| compound | symmetry | case | method | result |
|---|---|---|---|---|
| (101)-oriented RhNi$_{2}$Zn$_{3}$ surface | #123 | film 5.5 angstroms in thickness | r2SCAN meta-GGA | density of electronic states g(E) within roughly 0.2 eV on either side of the Fermi level 0.628 states/eV per atom |
| (111)-oriented AuCu3-type YbTl$_{3}$ surface | - | film 8.2 angstroms in thickness | MVS | density of electronic states g(E) within roughly 0.2 eV on either side of the Fermi level 0.613 states/eV per atom |
| (10-10)-oriented YNi$_{2}$In surface | #194 | film 3.8 angstroms in thickness | HSE06 hybrid DFT | density of electronic states g(E) within roughly 0.2 eV on either side of the Fermi level 0.517 states/eV per atom |
| V$_{4}$SnC$_{2}$Se | #187 | - | GGA-PBEsol | density of electronic states g(E) within roughly 0.2 eV on either side of the Fermi level 0.729 states/eV per atom; shear modulus (VRH average) 94.50 GPa; Young's modulus E in the Hill approximation 240.5 GPa; elastic stiffness c11 287.6 GPa; elastic stiffness c12 87.71 GPa; elastic stiffness c13 136.1 GPa |
| (010)-oriented Ti$_{3}$Mo$_{5}$ surface | #12 | film 9.0 angstroms in thickness | r2SCAN+D3(BJ)-ATM | density of electronic states g(E) within roughly 0.2 eV on either side of the Fermi level 1.025 states/eV per atom |
| MgAuIn | F-43m | (110) surface, 9.1 Å film | GGA-PBEsol | density of electronic states g(E) within roughly 0.2 eV on either side of the Fermi level 0.392 states/eV per atom |
| (010)-oriented AuNi$_{3}$Sn$_{3}$ surface | #8 | film 6.0 angstroms in thickness | r2SCAN+rVV10 | density of electronic states g(E) within roughly 0.2 eV on either side of the Fermi level 0.630 states/eV per atom |
| (110)-oriented Pt$_{3}$Cu$_{2}$ surface | #83 | film 4.3 angstroms in thickness | HSE06 hybrid DFT | density of electronic states g(E) within roughly 0.2 eV on either side of the Fermi level 0.510 states/eV per atom |